Relaxed structures from a DFT study of interstitial Mo at the Frank partial of vacancy type in Si (Fd-3m)

They can include metastable forms and reference structures, such as a clean host or a free molecule. Learned potentials proposed many of the starting structures, and made any amorphous part.

The defect in the dipole's cell (MoSi616, charge -1, net moment 1 μB), relaxed in r2SCAN:
617
Lattice="21.269 -20.057 -2.2998 19.0102 20.057 1.6686 0 0 15.3992" pbc="T T T"
Si 33.988 -6.032 -0.56
Si 33.994 -3.628 -0.571
Si 36.24 -2.784 -0.597
Si 31.814 -7.049 -0.53
Si 29.361 -3.261 -0.507
Si 22.968 -13.417 -0.353
Si 22.99 -11.074 -0.36
Si 29.697 -10.621 -0.44
Si 25.212 -10.231 -0.391
Si 25.225 -7.895 -0.395
Si 20.729 -7.302 -0.357
Si 27.396 -6.953 -0.441
Si 20.728 -4.994 -0.359
Si 27.432 -4.634 -0.405
Si 22.93 -4.23 -0.367
Si 18.636 -1.138 -0.377
Si 18.412 -17.282 -0.319
Si 20.686 -16.537 -0.332
Si 20.714 -14.191 -0.33
Si 16.169 -13.312 -0.288
Si 16.187 -10.95 -0.285
Si 18.468 -10.339 -0.322
Si 18.49 -8.02 -0.334
Si 14.015 -6.87 -0.289
Si 14.037 -4.537 -0.328
Si 16.345 -4.163 -0.346
Si 22.874 -1.941 -0.299
Si 11.751 -9.696 -0.185
Si 11.724 -7.311 -0.156
Si 25.021 -1.155 -0.214
Si 24.784 1.112 -0.193
Si 7.345 -6.045 -0.076
Si 27.009 1.546 -0.135
Si 7.381 -3.631 -0.035
Si 9.654 -2.883 -0.042
Si 0.554 0.386 0.036
Si 2.804 -0.385 0.054
Si 7.309 0.433 0.139
Si 9.546 -0.353 0.247
Si 30.643 0.593 1.018
Si 32.83 -2.832 1.344
Si 13.2 -1.366 1.271
Si 32.843 -0.373 1.271
Si 39.683 -0.384 1.322
Si 37.435 0.391 1.306
Si 30.655 -6.35 1.4
Si 30.686 -3.927 1.363
Mo 29.219 -1.435 1.359
Si 15.481 -1.137 1.425
Si 30.557 2.996 1.42
Si 32.849 3.685 1.392
Si 32.904 6.098 1.425
Si 26.352 -13.286 1.545
Si 26.371 -10.919 1.532
Si 28.555 -9.929 1.495
Si 28.565 -7.554 1.486
Si 24.094 -7.198 1.54
Si 26.276 -3.984 1.525
Si 15.445 1.128 1.523
Si 28.545 7.383 1.502
Si 28.512 9.765 1.529
Si 21.841 -17.297 1.589
Si 24.102 -16.505 1.58
Si 17.298 -14.124 1.628
Si 24.121 -14.147 1.57
Si 19.574 -13.433 1.601
Si 19.601 -11.095 1.599
Si 21.852 -10.343 1.571
Si 15.105 -10.078 1.649
Si 21.871 -8.013 1.565
Si 15.106 -7.735 1.631
Si 17.396 -7.233 1.594
Si 17.424 -4.935 1.58
Si 24.09 -4.876 1.551
Si 19.645 -4.224 1.571
Si 12.965 -3.648 1.596
Si 19.669 -1.919 1.552
Si 26.494 -1.666 1.551
Si 21.825 -1.158 1.601
Si 17.554 1.947 1.593
Si 23.953 4.191 1.639
Si 26.247 4.614 1.634
Si 26.254 6.942 1.612
Si 21.779 8.041 1.649
Si 24.066 10.992 1.619
Si 24.079 13.351 1.631
Si 12.832 -10.619 1.725
Si 21.736 1.145 1.662
Si 23.881 1.916 1.738
Si 17.36 4.225 1.673
Si 12.77 4.415 1.739
Si 19.56 5.003 1.659
Si 19.541 7.311 1.672
Si 14.979 7.806 1.716
Si 15.002 10.167 1.725
Si 21.787 10.36 1.651
Si 17.231 11.042 1.692
Si 17.253 13.395 1.696
Si 19.512 14.185 1.672
Si 19.54 16.535 1.682
Si 21.816 17.289 1.671
Si 8.404 -6.983 1.833
Si 10.65 -6.357 1.794
Si 10.658 -3.941 1.841
Si 27.941 0.522 1.773
Si 12.79 6.793 1.758
Si 10.538 10.596 1.782
Si 3.959 -3.55 1.92
Si 6.233 -2.802 1.907
Si 10.69 3.135 1.937
Si 6.22 3.646 1.942
Si 6.227 6.037 1.916
Si 8.407 7.035 1.883
Si 6.186 -0.391 2.038
Si 3.946 0.4 1.99
Si 3.981 2.791 1.953
Si 10.569 0.671 2.229
Si 12.617 -0.12 3.137
Si 36.243 -2.786 3.246
Si 36.292 -0.392 3.217
Si 34.057 0.419 3.182
Si 31.819 -7.066 3.316
Si 33.991 -6.042 3.275
Si 34.001 -3.639 3.251
Si 29.444 -3.304 3.295
Si 34 2.834 3.296
Si 36.275 3.568 3.281
Si 29.697 -10.626 3.416
Si 27.414 -6.916 3.432
Si 16.487 -1.896 3.368
Si 25.127 -1.15 3.432
Si 14.232 1.583 3.441
Si 29.62 4.063 3.387
Si 29.617 6.457 3.421
Si 31.865 7.055 3.368
Si 18.416 -17.282 3.53
Si 20.69 -16.536 3.518
Si 20.718 -14.188 3.521
Si 22.973 -13.411 3.499
Si 22.997 -11.066 3.493
Si 18.473 -10.334 3.53
Si 25.222 -10.218 3.464
Si 18.495 -8.014 3.517
Si 25.239 -7.875 3.464
Si 20.735 -7.295 3.495
Si 20.736 -4.984 3.495
Si 27.427 -4.582 3.453
Si 14.038 -4.536 3.522
Si 16.345 -4.163 3.503
Si 22.941 -4.219 3.481
Si 22.952 -1.925 3.475
Si 18.637 -1.139 3.46
Si 29.872 -0.864 3.488
Si 18.568 1.161 3.518
Si 25.165 7.797 3.543
Si 25.159 10.138 3.537
Si 27.434 10.69 3.472
Si 16.179 -13.308 3.564
Si 16.192 -10.946 3.567
Si 14.016 -6.869 3.562
Si 24.991 1.115 3.61
Si 20.712 1.93 3.571
Si 27.322 3.754 3.577
Si 13.973 3.866 3.638
Si 20.659 4.238 3.576
Si 16.161 4.818 3.608
Si 22.875 4.962 3.565
Si 16.149 7.146 3.631
Si 22.882 7.262 3.569
Si 18.375 7.994 3.602
Si 18.386 10.328 3.61
Si 20.64 11.099 3.582
Si 20.662 13.439 3.59
Si 16.103 14.138 3.624
Si 22.94 14.146 3.565
Si 16.123 16.502 3.622
Si 18.386 17.296 3.61
Si 11.752 -9.694 3.667
Si 11.724 -7.309 3.695
Si 11.652 7.487 3.696
Si 11.68 9.878 3.697
Si 13.856 10.889 3.655
Si 13.872 13.269 3.651
Si 7.344 -6.043 3.774
Si 7.38 -3.63 3.815
Si 9.653 -2.882 3.807
Si 27.286 1.44 3.796
Si 9.549 6.309 3.807
Si 2.805 -0.385 3.905
Si 0.556 0.385 3.885
Si 7.358 2.866 3.87
Si 9.542 3.88 3.856
Si 7.307 0.433 3.988
Si 9.545 -0.352 4.097
Si 13.2 -1.366 5.119
Si 33.045 -0.428 5.128
Si 30.866 0.429 5.15
Si 30.702 -3.921 5.187
Si 32.88 -2.863 5.183
Si 39.685 -0.383 5.172
Si 37.438 0.391 5.155
Si 32.891 3.686 5.247
Si 28.594 -7.534 5.344
Si 30.693 -6.349 5.255
Si 15.482 -1.136 5.27
Si 30.621 2.975 5.275
Si 32.916 6.101 5.276
Si 21.844 -17.295 5.441
Si 24.105 -16.502 5.431
Si 24.125 -14.142 5.421
Si 26.356 -13.279 5.398
Si 26.38 -10.908 5.385
Si 21.861 -10.327 5.422
Si 28.563 -9.916 5.351
Si 21.882 -7.994 5.419
Si 17.395 -7.233 5.444
Si 24.107 -7.16 5.395
Si 17.423 -4.935 5.429
Si 24.11 -4.831 5.408
Si 19.644 -4.223 5.419
Si 26.298 -3.899 5.389
Si 12.964 -3.648 5.445
Si 19.7 -1.917 5.37
Si 21.869 -1.161 5.394
Si 15.444 1.128 5.369
Si 17.553 1.947 5.434
Si 28.544 7.396 5.361
Si 28.51 9.774 5.386
Si 17.307 -14.12 5.481
Si 19.582 -13.426 5.452
Si 19.609 -11.087 5.45
Si 15.102 -10.082 5.499
Si 15.104 -7.738 5.481
Si 26.138 -1.586 5.48
Si 21.778 1.14 5.474
Si 23.941 1.885 5.52
Si 17.361 4.225 5.52
Si 23.958 4.169 5.479
Si 26.245 4.609 5.493
Si 19.56 5.003 5.504
Si 26.257 6.939 5.463
Si 19.539 7.311 5.52
Si 21.777 8.041 5.497
Si 21.786 10.361 5.501
Si 17.23 11.042 5.54
Si 24.064 10.994 5.468
Si 17.253 13.395 5.543
Si 24.077 13.353 5.481
Si 19.511 14.186 5.521
Si 19.54 16.536 5.531
Si 21.815 17.291 5.52
Si 12.827 -10.628 5.574
Si 10.649 -6.355 5.644
Si 12.769 4.415 5.589
Si 12.79 6.794 5.607
Si 14.978 7.806 5.565
Si 15.001 10.167 5.572
Si 10.541 10.585 5.631
Si 8.402 -6.978 5.684
Si 10.658 -3.94 5.69
Si 8.407 7.032 5.737
Si 3.957 -3.548 5.769
Si 6.232 -2.801 5.757
Si 27.771 0.109 5.787
Si 3.947 0.399 5.842
Si 3.981 2.79 5.805
Si 10.69 3.135 5.786
Si 6.22 3.645 5.794
Si 6.227 6.035 5.769
Si 6.187 -0.391 5.888
Si 10.569 0.669 6.079
Si 29.738 -0.673 6.887
Si 12.62 -0.122 6.987
Si 34.008 -6.053 7.133
Si 34.011 -3.655 7.112
Si 29.584 -3.158 7.118
Si 36.252 -2.792 7.1
Si 36.334 -0.397 7.09
Si 34.117 0.414 7.07
Si 36.291 3.573 7.135
Si 31.837 -7.072 7.175
Si 16.503 -1.895 7.205
Si 34.024 2.831 7.155
Si 29.617 4.016 7.223
Si 31.859 7.042 7.217
Si 22.983 -13.394 7.349
Si 23.013 -11.043 7.342
Si 29.702 -10.623 7.268
Si 25.242 -10.177 7.313
Si 25.275 -7.819 7.312
Si 20.726 -7.302 7.346
Si 27.465 -6.819 7.274
Si 20.725 -4.994 7.345
Si 27.5 -4.438 7.292
Si 22.925 -4.225 7.336
Si 18.659 -1.14 7.288
Si 18.583 1.16 7.347
Si 14.233 1.583 7.288
Si 29.612 6.43 7.261
Si 27.431 10.697 7.324
Si 18.427 -17.279 7.385
Si 20.699 -16.528 7.37
Si 20.727 -14.178 7.373
Si 16.171 -13.316 7.413
Si 16.187 -10.954 7.416
Si 18.468 -10.34 7.379
Si 18.487 -8.021 7.367
Si 14.014 -6.869 7.41
Si 14.037 -4.536 7.371
Si 16.345 -4.161 7.352
Si 22.797 -1.94 7.368
Si 24.911 -1.127 7.403
Si 20.732 1.925 7.388
Si 27.316 3.689 7.403
Si 20.658 4.233 7.419
Si 22.873 4.949 7.405
Si 22.883 7.253 7.411
Si 25.163 7.797 7.387
Si 25.157 10.139 7.384
Si 20.638 11.1 7.431
Si 20.66 13.439 7.44
Si 22.938 14.149 7.413
Si 11.749 -9.698 7.515
Si 11.723 -7.311 7.543
Si 24.872 1.14 7.506
Si 13.973 3.866 7.487
Si 16.162 4.818 7.456
Si 16.148 7.146 7.48
Si 11.654 7.484 7.548
Si 18.374 7.994 7.451
Si 11.683 9.874 7.549
Si 18.384 10.328 7.459
Si 13.858 10.887 7.504
Si 13.873 13.267 7.495
Si 16.105 14.136 7.472
Si 16.124 16.501 7.469
Si 18.386 17.296 7.46
Si 7.343 -6.041 7.624
Si 7.38 -3.628 7.665
Si 9.653 -2.881 7.657
Si 0.557 0.386 7.737
Si 27.15 1.384 7.658
Si 7.359 2.865 7.722
Si 9.544 3.877 7.707
Si 9.551 6.305 7.66
Si 2.805 -0.385 7.756
Si 7.308 0.432 7.84
Si 9.546 -0.352 7.947
Si 32.953 -0.42 8.942
Si 30.716 0.374 8.852
Si 32.887 -2.862 9.041
Si 13.218 -1.367 8.966
Si 39.699 -0.384 9.031
Si 37.46 0.392 9.022
Si 30.698 -6.327 9.098
Si 30.712 -3.891 9.062
Si 15.502 -1.137 9.116
Si 30.603 2.925 9.102
Si 32.874 3.665 9.092
Si 32.907 6.086 9.126
Si 26.358 -13.271 9.245
Si 26.383 -10.896 9.233
Si 28.564 -9.899 9.194
Si 28.598 -7.508 9.189
Si 24.114 -7.148 9.241
Si 26.311 -3.867 9.236
Si 19.638 -1.921 9.243
Si 15.452 1.128 9.21
Si 28.539 7.385 9.201
Si 28.508 9.767 9.229
Si 21.846 -17.292 9.294
Si 24.106 -16.498 9.281
Si 17.303 -14.122 9.33
Si 24.128 -14.136 9.271
Si 19.58 -13.425 9.301
Si 19.609 -11.086 9.299
Si 21.864 -10.322 9.27
Si 15.097 -10.086 9.347
Si 21.887 -7.989 9.265
Si 15.099 -7.742 9.33
Si 17.388 -7.238 9.293
Si 17.416 -4.94 9.279
Si 24.12 -4.818 9.251
Si 19.635 -4.227 9.271
Si 12.966 -3.647 9.295
Si 21.784 -1.156 9.293
Si 21.711 1.145 9.337
Si 17.563 1.944 9.27
Si 23.943 4.181 9.335
Si 26.24 4.591 9.317
Si 19.559 5 9.35
Si 26.252 6.925 9.298
Si 21.777 8.035 9.341
Si 21.785 10.357 9.347
Si 24.061 10.999 9.313
Si 24.076 13.357 9.329
Si 12.824 -10.632 9.422
Si 26.099 -1.568 9.354
Si 23.853 1.906 9.41
Si 17.361 4.222 9.367
Si 12.772 4.415 9.44
Si 19.539 7.308 9.367
Si 14.979 7.806 9.416
Si 15.001 10.168 9.424
Si 17.23 11.042 9.391
Si 17.251 13.395 9.395
Si 19.51 14.185 9.371
Si 19.537 16.536 9.383
Si 21.814 17.29 9.372
Si 8.403 -6.98 9.532
Si 10.65 -6.355 9.493
Si 10.659 -3.938 9.539
Si 12.791 6.793 9.46
Si 10.549 10.582 9.487
Si 3.958 -3.549 9.62
Si 6.232 -2.802 9.608
Si 10.694 3.131 9.636
Si 6.22 3.646 9.644
Si 6.229 6.037 9.62
Si 8.41 7.033 9.588
Si 6.186 -0.392 9.739
Si 27.698 0.158 9.672
Si 3.946 0.4 9.693
Si 3.982 2.791 9.656
Si 10.577 0.666 9.929
Si 29.687 -0.654 10.707
Si 12.631 -0.121 10.833
Si 36.298 -0.394 10.925
Si 34.065 0.409 10.892
Si 31.819 -7.045 11.036
Si 33.998 -6.042 10.989
Si 33.993 -3.643 10.986
Si 29.567 -3.131 10.982
Si 36.239 -2.789 10.959
Si 34.013 2.826 11.001
Si 36.283 3.57 10.983
Si 29.702 -10.623 11.109
Si 27.463 -6.814 11.123
Si 27.497 -4.432 11.142
Si 16.49 -1.897 11.072
Si 14.247 1.582 11.136
Si 29.606 4.009 11.053
Si 29.606 6.424 11.098
Si 31.853 7.037 11.064
Si 18.413 -17.279 11.237
Si 20.69 -16.53 11.22
Si 20.723 -14.18 11.221
Si 22.98 -13.395 11.198
Si 23.012 -11.043 11.19
Si 18.466 -10.341 11.227
Si 25.241 -10.176 11.161
Si 18.485 -8.022 11.215
Si 25.275 -7.817 11.158
Si 20.724 -7.303 11.192
Si 20.725 -4.996 11.192
Si 14.035 -4.538 11.221
Si 16.341 -4.164 11.203
Si 22.927 -4.227 11.184
Si 22.782 -1.943 11.229
Si 18.64 -1.14 11.173
Si 18.55 1.16 11.207
Si 27.298 3.721 11.244
Si 25.156 7.806 11.22
Si 25.155 10.144 11.224
Si 27.431 10.694 11.169
Si 16.168 -13.316 11.261
Si 16.185 -10.954 11.264
Si 14.013 -6.871 11.261
Si 24.893 -1.13 11.284
Si 20.689 1.93 11.254
Si 13.977 3.863 11.337
Si 20.649 4.237 11.272
Si 16.165 4.816 11.306
Si 22.863 4.958 11.262
Si 16.151 7.144 11.331
Si 22.877 7.26 11.263
Si 18.377 7.992 11.301
Si 18.385 10.326 11.309
Si 20.639 11.097 11.28
Si 20.66 13.437 11.29
Si 16.106 14.135 11.328
Si 22.938 14.146 11.265
Si 16.119 16.499 11.329
Si 18.384 17.296 11.314
Si 11.749 -9.697 11.363
Si 11.722 -7.312 11.392
Si 24.811 1.139 11.365
Si 11.655 7.485 11.402
Si 11.684 9.876 11.408
Si 13.86 10.886 11.359
Si 13.876 13.265 11.359
Si 7.344 -6.044 11.474
Si 7.381 -3.63 11.514
Si 9.654 -2.883 11.507
Si 27.072 1.436 11.507
Si 9.554 6.302 11.508
Si 2.807 -0.385 11.61
Si 0.559 0.388 11.595
Si 7.361 2.864 11.57
Si 9.546 3.875 11.555
Si 7.31 0.431 11.687
Si 9.549 -0.353 11.796
Si 30.726 0.414 12.658
Si 13.204 -1.365 12.819
Si 32.947 -0.406 12.799
Si 32.845 -2.843 12.911
Si 39.674 -0.383 12.877
Si 37.422 0.392 12.869
Si 30.596 2.936 12.933
Si 32.865 3.67 12.937
Si 28.563 -9.914 13.034
Si 28.592 -7.533 13.031
Si 30.666 -6.292 12.96
Si 30.639 -3.839 12.973
Si 15.485 -1.137 12.975
Si 32.903 6.088 12.974
Si 28.537 7.385 13.043
Si 21.842 -17.295 13.14
Si 24.104 -16.502 13.128
Si 24.124 -14.142 13.118
Si 19.575 -13.428 13.15
Si 26.355 -13.279 13.091
Si 19.606 -11.089 13.146
Si 26.379 -10.908 13.078
Si 21.859 -10.327 13.118
Si 21.882 -7.993 13.111
Si 17.391 -7.237 13.143
Si 24.107 -7.155 13.087
Si 17.417 -4.939 13.128
Si 24.123 -4.822 13.098
Si 19.637 -4.228 13.12
Si 26.317 -3.883 13.099
Si 12.965 -3.647 13.145
Si 19.664 -1.922 13.112
Si 15.449 1.128 13.072
Si 17.559 1.946 13.14
Si 26.219 4.645 13.142
Si 26.241 6.962 13.136
Si 28.509 9.766 13.075
Si 17.297 -14.124 13.179
Si 15.099 -10.084 13.197
Si 15.101 -7.741 13.18
Si 26.13 -1.568 13.203
Si 21.819 -1.16 13.176
Si 21.682 1.141 13.191
Si 17.36 4.224 13.222
Si 23.934 4.183 13.188
Si 19.559 5.002 13.207
Si 19.54 7.31 13.221
Si 21.777 8.04 13.195
Si 21.786 10.36 13.199
Si 17.232 11.04 13.242
Si 24.065 10.991 13.165
Si 17.253 13.394 13.248
Si 24.078 13.351 13.18
Si 19.512 14.184 13.223
Si 19.539 16.534 13.234
Si 21.815 17.29 13.222
Si 12.825 -10.628 13.271
Si 10.65 -6.357 13.343
Si 23.813 1.906 13.27
Si 12.773 4.412 13.289
Si 12.793 6.79 13.31
Si 14.981 7.804 13.267
Si 15.003 10.166 13.277
Si 10.541 10.6 13.338
Si 8.403 -6.983 13.382
Si 10.659 -3.94 13.39
Si 8.41 7.033 13.431
Si 3.959 -3.551 13.47
Si 6.234 -2.803 13.457
Si 27.665 0.23 13.464
Si 3.951 0.4 13.542
Si 3.984 2.791 13.504
Si 10.692 3.133 13.486
Si 6.222 3.646 13.491
Si 6.23 6.037 13.465
Si 6.19 -0.392 13.588
Si 10.571 0.669 13.779
Si 29.67 -0.546 14.48
Si 12.62 -0.121 14.687
Si 36.27 -0.39 14.785
Si 34.024 0.415 14.77
Si 36.267 3.568 14.835
Si 16.487 -1.896 14.922
Si 33.989 2.831 14.855
Si 29.595 4.023 14.896
Si 29.605 6.429 14.944
Si 31.852 7.043 14.912
Si 14.236 1.582 14.992
Si 27.433 10.69 15.02
Si 18.565 1.163 15.072
Si 20.709 1.931 15.129
Si 27.276 3.807 15.061
Si 20.655 4.238 15.128
Si 22.868 4.964 15.117
Si 22.88 7.264 15.117
Si 25.164 7.797 15.086
Si 25.158 10.137 15.083
Si 20.641 11.098 15.132
Si 20.663 13.437 15.141
Si 22.94 14.145 15.114
Si 13.975 3.864 15.189
Si 16.163 4.817 15.159
Si 16.151 7.145 15.182
Si 11.654 7.487 15.247
Si 18.377 7.993 15.153
Si 18.387 10.326 15.161
Si 13.857 10.891 15.209
Si 13.87 13.272 15.212
Si 16.103 14.138 15.178
Si 16.122 16.502 15.179
Si 18.384 17.297 15.162
Si 11.681 9.879 15.251
Si 7.36 2.865 15.42
Si 9.544 3.879 15.404
Si 9.552 6.308 15.356
